Calculated properties

Q: What does DFT-HSE06 give for a neutral Hf-site vacancy (V(Hf)) (site 1 of 2) in BaHf4S8 in R-3m (26-atom cell, from the pure elements) (remark: doubtful: it includes the strain energy of another functional's geometry)?
A: The formation energy is 5.11 eV.

Q: What does OFR2 give for Cd replacing Ga (Cd(Ga)) in MgPd2Ga in P4/mmm (1 in 8) (remark: doubtful: it includes the strain energy of another functional's geometry)?
A: The energy of substitution is 0.36 eV.